DFT results

[r2SCAN+D3(BJ)] InBa2O3Br (P4/nmm), -1% equibiaxial strain in (001): calculated energy band gap = 2.62 eV
[HISS] MgCdZn2Te3S (Cm): calculated energy band gap = 2.25 eV
[HSE] NiCu2 (P-62m): calculated energy band gap = 0.00 eV
[LDA] HgCe (Pm-3m): calculated energy band gap = 0.00 eV
[HSE03] GaRhV (I4mm): calculated energy band gap = 0.00 eV
[HSE] ZnHg2SSe2 (Imm2): calculated energy band gap = 0.64 eV
[HSE] AlNaSiO4 (I-4): calculated energy band gap = 6.71 eV
[HSE12s+SOC] CoNiCuGa2 (P3m1) (remark: doubtful: the cell isn't fully relaxed): calculated energy band gap = 0.00 eV
[evGW@r2SCAN] B3NP2 (Imm2), uniaxially strained by +1.2% along [001]: calculated energy band gap = 1.78 eV
[r2SCAN+SOC] CsLiZnF6 (P312): calculated energy band gap = 0.00 eV
[vdW-DF-cx] CdMg2Ba3O6 (C2): calculated energy band gap = 2.59 eV
[HSE] In2S3 (I41md): calculated energy band gap = 2.88 eV [experiment: In2S3 (β, I41/amd): band gap 2.1 eV (indirect)]
[HSE] MgPb4Se4S (Immm): calculated energy band gap = 0.82 eV
[HSE06+D3(BJ)] α-Bi2SeO5 (Aem2), uniaxially strained by +1.6% along [001]: calculated energy band gap = 4.08 eV
[HSE] Sb2Ga2AlN5 (R3m): calculated energy band gap = 0.00 eV
[LAK] HZnOF (Pnma): calculated energy band gap = 3.33 eV [experiment: HZnOF (Pna21): optical gap 3.25 eV (298 K, indirect transition assumed, UV-Vis Tauc plot)]
[HSE] Cu3Au-type SnPt3, +0.5% equibiaxial strain in (111): calculated energy band gap = 0.00 eV
[GW (G0W0 from PBE)] HfSeTe (P-3m1): calculated energy band gap = 0.00 eV
[r2SCAN+rVV10] MoCa3O6 (R-3): calculated energy band gap = 2.99 eV
[TASK] Ga2SrSe2Te2 (Cccm): calculated energy band gap = 1.90 eV
[LAK] Sc2HfCu (P4/mmm), +0.5% uniaxial strain along [001]: calculated energy band gap = 0.00 eV
[DD-r2SCANH] K2SnH6 (Fm-3m): calculated energy band gap = 3.59 eV
[HSE] SnCa3Sr3S8 (R-3m), uniaxially strained by -1.5% along [11-20]: calculated energy band gap = 2.05 eV
[DD-PBE0] ZnScAsO (P4/nmm): calculated energy band gap = 0.93 eV